First-principles data

formula & space group & system & theory & remark & result \\
\hline
costibite CoSbS & Pmn21 & r2SCAN structure, axes a < b < c & r2SCAN + spin-orbit coupling + Boltzmann transport with a constant mean free path & the same calculation in r2SCAN missed its lab check; its Fermi surface is small, so slight doping could change this greatly; it has a gap, or nearly one, in some functional, so may be no metal; a component's sign depends on the scattering that is assumed & ordinary Hall coefficient R0 at 295 K in a weak field parallel to a (negative for electron-like carriers) -81.3 ×10⁻¹⁰ m³/C; 295 K ordinary Hall coeff. (low field, B along b, − for electrons, + for holes) 198 ×10⁻¹⁰ m³/C; ordinary part of the weak-field Hall coefficient at 295 K for H//c (RH < 0 if electron-like) 157 ×10⁻¹⁰ m³/C; 295 K ordinary Hall coeff. (low field, avg. over directions, − for electrons, + for holes) 91.2 ×10⁻¹⁰ m³/C \\
antipolar Pbca phase of HfO2 with Lu and Nb substituted on 3.12% and 3.12% of the cation sites, respectively & - & zero pressure, one Hf30LuNbO64 SQS & r2SCAN+rVV10 & - & ECN(Lu) 6.9; average first-shell bond length of Lu 2.228 Å; ECN(Hf) 6.8; average first-shell bond length of Hf 2.133 Å; ECN(Nb) 6.6; average first-shell bond length of Nb 2.050 Å \\
α-cristobalite SiO2(101) with 4.9 single silanols per nm² & - & Hf atom (bonded to 4 O, and to 2 O of the surface) of intact adsorbed Hf(OMe)4, coverage 0.61 per nm² & r2SCAN ΔSCF on r2SCAN+rVV10 geometries & not checked against measurements; less sure for a transition metal in a compound & core-level Hf 4f7/2 binding-energy shift (relative to Hf bonded to 4 O in gaseous Hf(OMe)4) 0.17 eV; initial-state part of the Hf 4f7/2 shift (relative to Hf bonded to 4 O in gaseous Hf(OMe)4) 0.86 eV; final-state (screening) part of the Hf 4f7/2 shift (relative to Hf bonded to 4 O in gaseous Hf(OMe)4) -0.69 eV \\
O-site F in amorphous In-Zn mixed oxide ([In]:[Zn] = 1:5) & - & O site, originally CN = 4 with r(Zn–O) = 1.98, 2.01 Å and r(In–O) = 2.16, 2.23 Å & HSE06 (relaxed in HSE06) & a learned potential made the glass; not checked against measurements; one site in one model & O vacancy filling energy relative to ½F2 (q = 0 empty, q = +1 filled, EF at the CBM, negative if exothermic) -4.62 eV; O vacancy filling energy relative to ½F2 (q = +2 empty, q = +1 filled, EF at the CBM, negative if exothermic) -4.75 eV \\
amorphous In-Ga-Zn oxide (In:Ga:Zn = 1:1:2) & - & In atom (neighbours O at 2.06, 2.10, 2.28 and 2.33 Å; H at 1.72 Å; nearest metal Zn at 3.06 Å; 1.72 Å from the defect) at an O vacancy holding two H (charge +2; as one H on metal and a hydroxyl; the missing O was bonded to 2 In and 2 Zn; nearest metals In at 2.0 Å, Zn at 2.5 Å, In at 2.8 Å, Zn at 3.1 Å and Zn at 3.5 Å) & HSE06 on r2SCAN geometries & such values missed their lab check, which had only other elements; a learned potential made the glass; the sign means little, as η is near 1 & C_Q (e²qQ/h) of ¹¹⁵In -372 MHz; asymmetry parameter of the nuclear quadrupole interaction 0.95 \\
thermal ALD of MoSi2 on Si-terminated tetragonal MoSi2(112) from MoOCl4, then SiH4 & - & doses: 10 Pa for 2 s then 100 Pa for 10 s, with 5 s purges & a mean-field microkinetic model on RPBE//rev-vdW-DF2 (worse than guessing on published processes) & this model missed its lab check; some by-products' volatility is assumed; saturation is unsure, as dense layers rebuild the surface; no growth of MoSi2, with solid SiO2 favoured; that may be false, as this functional puts deposition too far uphill & net Mo deposition per ALD cycle at 100 °C -0.0096 atoms/nm²; net Si deposition per ALD cycle at 100 °C -0.019 atoms/nm² \\
bare TiN(100) & - & surface Ti atom (bonded to 5 N, and to C of the adsorbate; 0.2 Å above the adsorbate-free surface's top heavy atom) beside intact adsorbed tricarbonyl(1,3-cyclohexadiene)ruthenium, coverage 0.86 per nm² & RPBE ΔSCF on r2SCAN+rVV10 geometries & its lab check passed, but had no case like this; its calibration, in a metal, may not carry over & titanium 2p3/2 electron binding energy below the Fermi level after calibration against a single experimental peak 454.75 eV \\
amorphous Al2O3 with 7.2 OH per nm² & - & reaction C3H9OSi* + H* → C3H10OSi at a full inhibitor layer of chlorotrimethylsilane (bound by SiMe3Cl + H* → SiC3H9* + HCl; 2.7 per nm²), 1.11 nm² cell & transition-state theory on optB88-vdW//r2SCAN+rVV10 & r2SCAN+rVV10 missed its lab check on layers' densities and losses; one patch of a glass that a learned potential made; the slab has a lower form & Arrhenius activation energy in the forward direction at 250 °C 0.29 eV; log10[k₊ (s⁻¹)] for the forward reaction at 250 °C 10.0; log10 of the rate constant of the reverse reaction in s⁻¹ at 250 °C 12.1; Arrhenius activation energy for desorption of the gaseous product at 250 °C 1.03 eV; log10[k_des(product) (s⁻¹)] at 250 °C 8.8 \\
the product complex of the gas-phase ligand exchange TiCl4 + AlI3 → TiCl3I + AlClI2 & - & singlet & ωB97M-V//ωB97X-D3(BJ) & not checked against measurements & enthalpy relative to the separated reactants at 298 K -48.2 kJ mol⁻¹ \\
W(C2H5)F3* dissociation to W(C2H5)F2* + F* at the (110) surface of tungsten & - & - & harmonic transition-state theory on RPBE//rev-vdW-DF2 & - & 200 °C forward rate constant, log10(k/s⁻¹) 5.5; 300 °C forward rate constant, log10(k/s⁻¹) 6.8; 400 °C forward rate constant, log10(k/s⁻¹) 7.8; log10 of the backward rate constant in site⁻¹ s⁻¹ at 300 °C and unit coverages 4.5 \\
Si vacancy near the interface of SiO2 on 4H-SiC(11-20) & - & in 4H-SiC, 2.2 Å from interface 2, site coordinated by 4 C & HSE06 & one site in one model; shallow levels aren't counted; the defect moves or rebonds away from this site; includes a wider rearrangement of the stack & favored charge state with the Fermi energy at the 4H-SiC VBM 2 e; stable defect charge in the n-type limit (EF = E_CBM) of 4H-SiC -1 e \\
perovskite compound LaScO3 & - & pseudomorphic (001) layer, equibiaxial strain +3%, crystal symmetry P21/m & PBEsol & not checked against measurements & softest optical mode frequency at Γ (20 atoms per cell, LO-TO splitting not included) 86 cm^-1; highest optic-mode wavenumber at the Brillouin-zone centre (cell of 20 atoms, LO–TO splitting omitted) 638 cm^-1 \\